Calculated properties

Ni(001)/Pca2_1-Hf0.5Zr0.5O2(001)/Ni(001) junction in short circuit, 4 cation planes, ordered alloy, fcc Ni strained to fit the film, single-domain abrupt model, P vs cubic fluorite, at the interface the polarization faces by r2SCAN+rVV10 (remark: not checked against measurements) → distance from the film's outermost cations to the electrode's first plane 2.27 Å, buckling of the electrode's first plane 0.49 Å, Bader charge of the nearer half of the electrode -1.33 e/nm², mean magnetic moment in the electrode's first plane 0.63 μB, mean Bader charge of the film's outermost O -1.26 e, greatest height of the film's O beyond its outermost cations 0.55 Å
a shorted capacitor of polar (Pca21) HfO2 (001) between Ti-ended TiN(111) electrodes, 10 cation planes thick, rock-salt TiN strained to fit the film, abrupt single-domain model, polarization counted from cubic fluorite, at the interface that the polarization points away from by r2SCAN+rVV10 (remark: not checked against measurements) → distance from the film's outermost cations to the electrode's first plane 2.77 Å, buckling of the electrode's first plane 0.16 Å, Bader charge of the nearer half of the electrode 6.35 e/nm², mean Bader charge of the film's outermost O -1.40 e, greatest height of the film's O beyond its outermost cations 1.67 Å
shorted capacitor with a tetragonal BaTiO3 (001) ferroelectric layer (P4mm) on SrRuO3(001) and under SrMoO3(001), each electrode SrO-terminated at the film, 17 cation planes thick, ending in TiO2, cubic perovskite SrRuO3 and cubic perovskite SrMoO3 strained to fit the film, abrupt single-domain model, polarized away from the top interface, at the interface that the polarization points toward by r2SCAN+rVV10 (remark: not checked against measurements) → distance from the film's outermost cations to the electrode's first plane 1.88 Å, buckling of the electrode's first plane 0.12 Å, Bader charge of the nearer half of the electrode 0.54 e/nm², mean Bader charge of the film's outermost O -1.32 e, greatest height of the film's O beyond its outermost cations -0.09 Å
Pt(111)/Pca2_1-Hf0.5Zr0.5O2(111)/Pt(111) junction in short circuit, 6 cation planes thick, ordered alloy, fcc Pt strained to fit the film, abrupt single-domain model, polarization counted from cubic fluorite, with 1 O removed for each outermost cation at its top interface, polarized toward the top interface, at the interface that the polarization points toward by r2SCAN+rVV10 (remark: not checked against measurements; an electrode reconstructed; the film became polar in the plane at an interface) → distance from the film's outermost cations to the electrode's first plane 2.09 Å, buckling of the electrode's first plane 0.79 Å, Bader charge of the nearer half of the electrode -8.66 e/nm²